Computed values

Formula & Space group & Case & Theory & Remark & Result \\
\hline
ordered Hg$_{0.5}$Zn$_{0.5}$Se & Pna2$_{1}$ & - & HSE & - & ΔE$_{f}$ -0.59 eV/atom \\
LaAuZn$_{2}$Sn & I4mm & - & HISS & without LO-TO splitting & highest Γ-point phonon frequency 177 cm^-1 \\
Hf$_{3}$Rh$_{2}$Pt & P4/mmm & - & PET-MAD-S 1.6 (machine-learned potential) & without LO-TO splitting & highest Γ-point phonon frequency 149 cm^-1 \\
Ta2VSi2Ge & Cmmm & - & MACE-MPA-0 (machine-learned potential) & - & wavenumber of the lowest-lying optical phonon at the Brillouin zone centre (negative if imaginary) -62.83 cm^-1 \\
ordered Cd$_{0.5}$Zn$_{0.5}$S$_{0.75}$Te$_{0.25}$ & R3m & - & AM05 & doubtful: it includes the strain energy of another functional's geometry & ΔE$_{f}$ -0.51 eV/atom \\
SrPtWO6 & P312 & - & HSE & - & theoretical band gap 3.47 eV \\
TiPdGe & Pnma & - & DFT-LDA & - & ΔE$_{f}$ -0.80 eV/atom \\
In$_{4}$NP$_{3}$ & Cm & - & r²SCAN & - & mean nearest-neighbour (NN) separation for indium 2.298 Å \\
TaW$_{5}$Nb$_{2}$ & I4/mmm & - & GGA-PBEsol & - & electronic density of states near the Fermi level (within about 0.2 eV) 0.448 states/eV per atom; G$_{VRH}$ 112.2 GPa; Hill-averaged Young's modulus 295.8 GPa; elastic constant C$_{11}$ 449.5 GPa; elastic constant C$_{12}$ 182.9 GPa; elastic constant C$_{13}$ 183.2 GPa \\
GeSi3 & Cc & -3% uniaxial strain along [100] & r²SCAN & - & longest center-to-vertex distance in the Si coordination polyhedron 2.442 Å; mean strain normal to the load axis 0.562 % \\
Au$_{4}$Si & I$\bar{4}$2m & -4.5% strain applied along the [110] axis & HSE & doubtful & E$_{strain}$ 5.593 meV atom⁻¹ \\
TiMo$_{2}$Co & Imm2 & - & HSEsol & - & net magnetization 0.40 Bohr magnetons per atom \\
BaPdLiGa & R3m & with the lattice vectors of BaPdCuGa & MS1 & - & theoretical band gap 0.00 eV \\
FeO$_{2}$ (iron dioxide) & P4$_{2}$nm & - & r²SCAN & - & net magnetization 0.00 Bohr magnetons per atom \\
Cd$_{3}$SeTe$_{2}$ & Imm2 & - & r²SCAN & - & ΔE$_{f}$ -0.62 eV/atom \\
ordered Ga$_{0.75}$Al$_{0.25}$As$_{0.75}$Sb$_{0.25}$ & Amm2 & - & GGA-PBEsol & - & ΔE$_{f}$ -0.27 eV/atom \\